1. hexagonal Hf2Zr3Ga3 [#193]: r²SCAN field gradient Vzz (Hf) -1.95 ×10²¹ V/m², field gradient's asymmetry (Hf) 0.00, quadrupole coupling size (Hf) 159 MHz, highest NQR line (Hf) 34.1 MHz, field gradient Vzz (Zr) -6.95 ×10²¹ V/m², field gradient's asymmetry (Zr) 0.08
2. tetragonal Ir2CuB2 [#139]: r²SCAN field gradient Vzz (Cu) 1.39 ×10²¹ V/m², field gradient's asymmetry (Cu) 0.00, quadrupole coupling size (Cu) 7.41 MHz, highest NQR line (Cu) 3.70 MHz, field gradient Vzz (B) -1.31 ×10²¹ V/m², field gradient's asymmetry (B) 0.00